formula	space group	case	theory	remark	isotropic component of the germanium-73 hyperfine tensor [MHz]	anisotropic ⁷³Ge hyperfine coupling constant b (A∥ = a + 2b) [MHz]
alpha-quartz GeO2	P3121	vacancy of O next to a vacancy of O, charge +1, spin 1/2, about C1 symmetry, nucleus: Ge with 2 O at 1.78 Å and 1 Ge at 2.56 Å, with the most spin	r2SCAN on HSE06 geometries	this charge is never the stable one; the isotropic part lacks core polarization	-377	-21.1
zinc-blende SiGe	F-43m	vacancy of Ge next to a vacancy of Si, an ordered alloy, charge -2, spin 1, about Cs symmetry, nucleus: Ge with 3 Si at 2.41 to 2.44 Å, 3.41 Å from the atom with the most spin	r2SCAN on HSE06 geometries	the isotropic part lacks core polarization	-105	-4.83
diamond-cubic Ge	Fd-3m	N on Ge's site, at the measured lattice, charge 0, spin 1/2, about C3v symmetry, nucleus: Ge with 4 Ge at 2.45 to 2.47 Å, 6.35 Å from the atom with the most spin, mean of 6 alike	HSE06	probably depends on the cell's size; sensitive to the k-mesh; the isotropic part lacks core polarization	-11.2	-0.35